B2GP-PLYP-D3(BJ)//ωB97X-D3(BJ) gives the gas-phase electron-impact dissociative ionization C2F3Br + e⁻ → CF2⁺ + CFBr + 2e⁻ (parent molecule: bromotrifluoroethylene) (remark: this method's mean absolute error is over its lab check's limit) a thermochemical threshold energy at 0 K of 14.92 eV.

r2SCAN-D4//ωB97X-D3(BJ) predicts that the gas-phase dissociative electron attachment e⁻ + IrMe(CO) → IrMe⁻ + CO (remark: not checked against measurements) has a thermochemical threshold energy at 0 K of 1.52 eV.

ωB97M-V//ωB97X-D3(BJ) predicts that the gas-phase ion-pair formation e⁻ + SiMe2(tBu) → SiMe(tBu)⁺ + CH3⁻ + e⁻ (remark: not checked against measurements) has a thermochemical threshold energy at 0 K of 9.99 eV.

CCSD(T)//ωB97X-D3(BJ) predicts that the gas-phase dissociative electron attachment e⁻ + GaCl2(NMe2) → GaCl2⁻ + NMe2 (remark: not checked against measurements) has a thermochemical threshold energy at 0 K of 0.24 eV.

B2GP-PLYP-D3(BJ)//ωB97X-D3(BJ) gives the gas-phase dissociative ionization e⁻ + SiCl2(OSiH3) → SiCl(OSiH3) + Cl⁺ + 2 e⁻ (remark: not checked against measurements) a thermochemical threshold energy at 0 K of 15.66 eV.

B2GP-PLYP-D3(BJ)//ωB97X-D3(BJ) gives the gas-phase electron-impact dissociative ionization Ir(CO)(NO) + e⁻ → NO⁺ + Ir(CO) + 2e⁻ (remark: not checked against measurements) a thermochemical threshold energy at 0 K of 12.35 eV.

PBE0-D3(BJ)//ωB97X-D3(BJ) gives e + InCl2(PH3) → Cl + InCl(PH3)+ + 2e (dissociative ionization, gas phase) (remark: not checked against measurements) a thermochemical threshold energy at 0 K of 10.35 eV.

ωB97M-V//ωB97X-D3(BJ) predicts that e + CHClI2 → Cl + CHI2+ + 2e (dissociative ionization, gas phase) has a thermochemical threshold energy at 0 K of 10.97 eV.

PBE0-D3(BJ)//ωB97X-D3(BJ) predicts that the gas-phase dissociative electron attachment e⁻ + VCl3I → VCl2I⁻ + Cl (remark: not checked against measurements) has a thermochemical threshold energy at 0 K of 0.01 eV.

B2GP-PLYP-D3(BJ)//ωB97X-D3(BJ) gives the dissociative (e,2e) reaction of gas-phase S2Cl2 leading to neutral SSCl and the Cl⁺ ion (parent molecule: disulfur dichloride) (remark: not checked against measurements) a thermochemical threshold energy at 0 K of 14.94 eV.

r2SCAN-D4//ωB97X-D3(BJ) gives the gas-phase dissociative ionization e⁻ + TaF5(PMe3) → TaF5 + PMe3⁺ + 2 e⁻ (remark: not checked against measurements) a thermochemical threshold energy at 0 K of 8.77 eV.

PBE0-D3(BJ)//ωB97X-D3(BJ) predicts that the gas-phase dissociative ionization e⁻ + Hf(CH2SiMe3)Cl3 → HfCl3 + CH2SiMe3⁺ (rearranged) + 2 e⁻ (remark: not checked against measurements) has a thermochemical threshold energy at 0 K of 9.89 eV.

r2SCAN-D4//ωB97X-D3(BJ) predicts that the gas-phase dissociative electron attachment e⁻ + C2F5 → C2F4⁻ + F (parent molecule: pentafluoroethyl radical) (remark: not checked against measurements) has a thermochemical threshold energy at 0 K of 3.22 eV.

r2SCAN-D4//ωB97X-D3(BJ) gives the gas-phase dissociative electron attachment e⁻ + Te(OH)(OMe) → Te(OH)⁻ + OCH3 (remark: not checked against measurements) a thermochemical threshold energy at 0 K of 0.45 eV.

ωB97M-V//ωB97X-D3(BJ) gives the gas-phase dissociative ionization e⁻ + MoCl(OEt) → MoCl + OEt⁺ (rearranged) + 2 e⁻ (remark: not checked against measurements) a thermochemical threshold energy at 0 K of 9.78 eV.

CCSD(T)//ωB97X-D3(BJ) predicts that the gas-phase dissociative electron attachment e⁻ + BiMe2 → BiMe + CH3⁻ (remark: not checked against measurements) has a thermochemical threshold energy at 0 K of 1.65 eV.